DFT results

formula & symmetry & theory & calculated E$_{g}$ [eV] \\
\hline
CsAg$_{2}$ScP$_{2}$O$_{8}$ & P$\bar{3}$m1 & HSE06 & 4.11 \\